Calculated properties

Rb4PtPd in R-3m, on the lattice of K4PtPd by DFT (PBEsol) → average nearest-neighbour interatomic distance 3.256 Å, mean distance between the Rb site and its first-shell neighbors 3.485 Å
cubic BaSe in No. 225, in the unit cell of BaS by r2SCAN meta-GGA → average nearest-neighbour interatomic distance 3.221 Å, ⟨d_NN⟩ (Se site, 6-fold coordination) 3.221 Å
rhombohedral PtGe in No. 166, in the unit cell of SnGe by DFT (PBE) → average nearest-neighbour interatomic distance 2.405 Å, ⟨d_NN⟩ (Pt site, 4-fold coordination) 2.622 Å
monoclinic CrMo₆WN₈ in No. 6, +2% biaxial (001) strain at constant perpendicular cell length by DFT-LDA → average nearest-neighbour interatomic distance 2.129 Å, shortest N–neighbor distance in the first coordination shell 2.074 Å, distance from N to its farthest first-shell neighbor 2.227 Å
monoclinic GeSiO₄ in No. 4 by DFT (PBEsol) (remark: doubtful) → average nearest-neighbour interatomic distance 1.678 Å, shortest Ge–neighbor distance in the first coordination shell 1.759 Å, distance from Ge to its farthest first-shell neighbor 1.772 Å
tetragonal InAuPdZr in No. 99, in the unit cell of ZrNiAuIn by DFT (PBE) → average nearest-neighbour interatomic distance 2.848 Å, ⟨d_NN⟩ (Pd site, 9-fold coordination) 2.883 Å
MnAg in R-3m, on the lattice of MnCu by DFT (PBEsol) → average nearest-neighbour interatomic distance 2.442 Å, ⟨d_NN⟩ (Ag site, 12-fold coordination) 2.494 Å
orthorhombic CrMoO₄ in No. 35, under uniaxial strain of +2% in the [100] direction, other dimensions fixed by DFT (PBE) → average nearest-neighbour interatomic distance 1.961 Å, shortest O–neighbor distance in the first coordination shell 1.956 Å, distance from O to its farthest first-shell neighbor 2.008 Å
tetragonal TiZrSe₄ in No. 119, under uniaxial strain of +3% in the [100] direction, other dimensions fixed by DFT (PBEsol) → average nearest-neighbour interatomic distance 2.556 Å, shortest Ti–neighbor distance in the first coordination shell 2.507 Å, distance from Ti to its farthest first-shell neighbor 2.668 Å
BiSbSeTe₂, free-standing 2D crystal, +2% in-plane biaxial strain by DFT (PBE) → average nearest-neighbour interatomic distance 3.053 Å, geometric thickness (center to center of the outermost atoms) 7.045 Å, shortest Se–neighbor distance in the first coordination shell 3.068 Å, distance from Se to its farthest first-shell neighbor 3.130 Å
BC2O in P2221, on the lattice of BC2N by DFT (PBE) → average nearest-neighbour interatomic distance 1.442 Å, ⟨d_NN⟩ (O site, 4-fold coordination) 1.663 Å
orthorhombic Os₂TiHfAs₂ in No. 38, +1% biaxial (100) strain at constant perpendicular cell length by DFT-LDA → average nearest-neighbour interatomic distance 2.553 Å, shortest As–neighbor distance in the first coordination shell 2.469 Å, distance from As to its farthest first-shell neighbor 2.850 Å
monoclinic BiAsN₂F₂ in No. 15, [001]–[010] shear strain: +4.5% by PBE+D3(BJ) → average nearest-neighbour interatomic distance 1.833 Å, shortest As–neighbor distance in the first coordination shell 1.730 Å, distance from As to its farthest first-shell neighbor 1.802 Å
Pb3VN3 in Cmcm, on the lattice of Ca3VN3 by DFT (PBEsol) → average nearest-neighbour interatomic distance 2.036 Å, ⟨d_NN⟩ (Pb site, 5-fold coordination) 2.603 Å
monoclinic Al₆N₅P in No. 8, in the unit cell of Ga₆N₅P by DFT (PBEsol) → average nearest-neighbour interatomic distance 1.965 Å, mean distance between the Al site and its first-shell neighbors 1.990 Å
Nb2ZrCN2 in I4/mmm, on the lattice of Hf2ZrCN2 by DFT (PBEsol) → average nearest-neighbour interatomic distance 2.225 Å, ⟨d_NN⟩ (Nb site, 6-fold coordination) 2.272 Å
trigonal Al₂B₄N₅As in No. 156, in the unit cell of Al₂B₄N₅P by PBE+D3(BJ) → average nearest-neighbour interatomic distance 1.675 Å, ⟨d_NN⟩ (As site, 6-fold coordination) 2.566 Å
TiMoN in Imma, +1% uniaxial strain along [010], other dimensions held by DFT (PBEsol) → average nearest-neighbour interatomic distance 2.023 Å, shortest N–neighbor distance in the first coordination shell 1.989 Å, distance from N to its farthest first-shell neighbor 2.149 Å
SiSn in P3m1, -1.5% biaxial strain in the (0001) plane, other dimensions held by DFT (PBE) → average nearest-neighbour interatomic distance 2.533 Å, shortest Sn–neighbor distance in the first coordination shell 2.595 Å, distance from Sn to its farthest first-shell neighbor 2.860 Å
orthorhombic B₃AlP₂Sb₂ in No. 38, [100]–[010] shear strain: +5.4% by r2SCAN meta-GGA → average nearest-neighbour interatomic distance 2.130 Å, shortest Al–neighbor distance in the first coordination shell 2.302 Å, distance from Al to its farthest first-shell neighbor 2.515 Å
TaHf₂Se₆, free-standing 2D crystal, +0.8% in-plane biaxial strain by DFT (PBE) → average nearest-neighbour interatomic distance 2.649 Å, geometric thickness (center to center of the outermost atoms) 3.217 Å, shortest Se–neighbor distance in the first coordination shell 2.622 Å, distance from Se to its farthest first-shell neighbor 2.696 Å
rhombohedral In₄PAsSb₂ in No. 160, [1-100]–[0001] shear strain: +4.5% by DFT (PBEsol) → average nearest-neighbour interatomic distance 2.664 Å, shortest P–neighbor distance in the first coordination shell 2.544 Å, distance from P to its farthest first-shell neighbor 2.653 Å
tetragonal AuCsBr₃ in No. 139, in the unit cell of CsAuCl₃ by r2SCAN meta-GGA → average nearest-neighbour interatomic distance 2.724 Å, mean distance between the Br site and its first-shell neighbors 2.472 Å
tetragonal TaRb₃O₈ in No. 121, under uniaxial strain of +2.4% in the [100] direction, other dimensions fixed by DFT-LDA → average nearest-neighbour interatomic distance 1.838 Å, shortest Rb–neighbor distance in the first coordination shell 2.719 Å, distance from Rb to its farthest first-shell neighbor 3.277 Å